1. Sr₂Si₂Se₅ (P2₁/c, no. 14), V(Si), 4e site (0.49, 0.02, 0.69): r²SCAN+rVV10 with HSE06 band edges (remark: further charges may be stable) unpaired-spin count for q = +2 0.00, unpaired-spin count for q = 0 0.00, unpaired-spin count for q = -1 1, unpaired-spin count for q = -2 0.00, unpaired-spin count for q = -3 1, unpaired-spin count for q = -4 0.00
2. L-SbOF (Pnma, no. 62), O(F): r²SCAN+rVV10 with HSE06 band edges unpaired-spin count for q = +1 0.00, unpaired-spin count for q = 0 1, unpaired-spin count for q = -1 0.00
3. TiSi₂O₆ (C2/c, no. 15), Cl(O), 8f site, fractional coordinates 0.14, 0.24, 0.22: r²SCAN with HSE06 band edges (remark: further charges may be stable) unpaired-spin count for q = +1 0.00, unpaired-spin count for q = 0 1
4. CsAu₂F₇ (C2/c, no. 15), V(F), 8f site, fractional coordinates 0.13, 0.03, 0.05: r²SCAN with HSE06 band edges unpaired-spin count for q = +1 0.00, unpaired-spin count for q = 0 1, unpaired-spin count for q = -1 0.00
5. Sr6TiO8 (Fm-3m), Nb on Ti's site: r²SCAN with HSE06 band edges (remark: further charges may be stable) unpaired-spin count for q = +1 0.00, unpaired-spin count for q = 0 1
6. sphene (CaTiSiO₅) (C2/c, no. 15), Fe(Ti): r²SCAN with HSE06 band edges (remark: further charges may be stable) unpaired-spin count for q = +1 3, unpaired-spin count for q = 0 4, unpaired-spin count for q = -1 5, unpaired-spin count for q = -2 4
7. BaSm₂PtO₅ (P4/mbm, no. 127), N(O), on the crystallographic 8k site with (x, y, z) = (0.36, 0.86, 0.26): r²SCAN with HSE06 band edges unpaired-spin count for q = +1 2, unpaired-spin count for q = 0 1, unpaired-spin count for q = -1 0.00
8. SnS2 (Fd-3m), interstitial S: r²SCAN with HSE06 band edges (remark: further charges may be stable) unpaired-spin count for q = +4 0.00, unpaired-spin count for q = +3 1, unpaired-spin count for q = +2 0.00, unpaired-spin count for q = +1 1, unpaired-spin count for q = 0 0.00
9. Al₂AsP (P-4m2, no. 115), As(Al): r²SCAN with HSE06 band edges unpaired-spin count for q = +2 0.00, unpaired-spin count for q = +1 1, unpaired-spin count for q = 0 0.00
10. MgAs2 (I4122), C on As's site: r²SCAN with HSE06 band edges unpaired-spin count for q = +1 0.00, unpaired-spin count for q = 0 1, unpaired-spin count for q = -1 0.00
11. Sr₄Se₃S (P4/mmm, no. 123), V(Se), 1c site (0.5, 0.5, 0): r²SCAN+rVV10 with HSE06 band edges (remark: further charges may be stable) unpaired-spin count for q = +2 0.00, unpaired-spin count for q = +1 1, unpaired-spin count for q = 0 0.00
12. YScO3 (Pnma), Mn on Sc's site: r²SCAN with HSE06 band edges (remark: further charges may be stable) unpaired-spin count for q = +1 3, unpaired-spin count for q = 0 4, unpaired-spin count for q = -1 5
13. AgCd₂InS₄ (I-42m, no. 121), Mn(In): r²SCAN+rVV10 with HSE06 band edges unpaired-spin count for q = +1 3, unpaired-spin count for q = 0 4, unpaired-spin count for q = -1 5
14. Cs₂Ac₂ZrSe₆ (C2/m, no. 12), V(Cs): r²SCAN+rVV10 with HSE06 band edges (remark: further charges may be stable) unpaired-spin count for q = +1 0.00, unpaired-spin count for q = 0 1, unpaired-spin count for q = -1 0.00
15. Mg₂Si₂AsP₃ (C2, no. 5), V(Si): r²SCAN with HSE06 band edges (remark: further charges may be stable) unpaired-spin count for q = +2 0.00, unpaired-spin count for q = +1 1, unpaired-spin count for q = 0 0.00, unpaired-spin count for q = -2 0.00
16. quartz (SiO₂) (P3₂21, no. 154), Nᵢ: r²SCAN with HSE06 band edges (remark: further charges may be stable) unpaired-spin count for q = +3 0.00, unpaired-spin count for q = +2 1, unpaired-spin count for q = +1 0.00, unpaired-spin count for q = 0 1, unpaired-spin count for q = -1 0.00, unpaired-spin count for q = -3 0.00
17. InGa7N8 (Cm), interstitial Ga: r²SCAN with HSE06 band edges unpaired-spin count for q = +3 0.00, unpaired-spin count for q = +2 1, unpaired-spin count for q = +1 0.00
18. Cu₂HfTe₂Se (C2/m, no. 12), V(Hf): r²SCAN with HSE06 band edges (remark: further charges may be stable) unpaired-spin count for q = 0 0.00, unpaired-spin count for q = -2 2, unpaired-spin count for q = -3 1
19. SrAgP (P63/mmc), Cd on Ag's site: r²SCAN with HSE06 band edges unpaired-spin count for q = +1 0.00, unpaired-spin count for q = 0 1
20. CaSn₂F₆ (P-1, no. 2), V(F), atomic position 2i: 0.14, 0.92, 0.4: r²SCAN+rVV10 with HSE06 band edges unpaired-spin count for q = +1 0.00, unpaired-spin count for q = 0 1, unpaired-spin count for q = -1 0.00
21. LiAlSi₂O₆ (C2/c, no. 15), Mg(Li): r²SCAN with HSE06 band edges unpaired-spin count for q = +1 0.00, unpaired-spin count for q = 0 1, unpaired-spin count for q = -1 0.00
22. MgSeO₄ (Cmcm, no. 63), C(O), at (x, y, z) = (0.25, 0.47, 0.25), Wyckoff 8g: r²SCAN with HSE06 band edges unpaired-spin count for q = +2 0.00, unpaired-spin count for q = +1 1, unpaired-spin count for q = 0 0.00
23. TlVO(SO₄)₂ (P2₁2₁2₁, no. 19), Si(V): r²SCAN with HSE06 band edges unpaired-spin count for q = +3 0.00, unpaired-spin count for q = +1 0.00, unpaired-spin count for q = 0 1, unpaired-spin count for q = -1 0.00
24. AgPO₃ (P2₁/c, no. 14), N(O), 4e site (0.43, 0.63, 0.29): r²SCAN with HSE06 band edges (remark: further charges may be stable) unpaired-spin count for q = 0 1, unpaired-spin count for q = -1 0.00